First-principles data

Task: estimate the r2SCAN+rVV10 result for Mo(C6H6)2 adsorbed on a full inhibitor layer of acetic acid (bound by AcOH + NH2* → C2H3O2* + NH3; 4.3 per nm²), less one molecule per cell, on amorphous Si3N4 with surface densities of 4.3 NH2 and 4.3 NH per nm² (in-plane cell area 1.16 nm²) (remark: one patch of a glass that a learned potential made; the slab has a lower form).
Answer: shortest distance from the molecule's C to the surface's H 2.40 Å, height of the precursor's Mo above the undisturbed layer's top heavy atom 1.3 Å and net Bader charge of the adsorbed molecule 0.03 e

Task: estimate the r2SCAN+rVV10 result for Mo(CO)6 adsorbed on Si(100) (2×1) reconstructed surface with every dimer atom capped by one H (in-plane cell area 1.18 nm²).
Answer: shortest distance from the molecule's C to the surface's H 2.84 Å

Q: What does r2SCAN+rVV10 give for dimethylbis(methylcyclopentadienyl)hafnium adsorbed on amorphous TiO2 with 4.1 OH/nm² (in-plane cell area 1.46 nm²) (remark: one patch of a glass that a learned potential made)?
A: The shortest distance from the molecule's C to the surface's H is 1.98 Å and the net Bader charge of the adsorbed molecule is 0.09 e.